Simulation summary

Task: estimate the rev-vdW-DF2 result for the step HCOOH* → HCOO* + H* on DMBD-precovered Ru(0001) (1.3 DMBD/nm²) (1.59 nm² cell, dmbd: 2,3-dimethylbutadiene) (remark: not checked against measurements).
Answer: reaction energy (each species adsorbed separately) -1.15 eV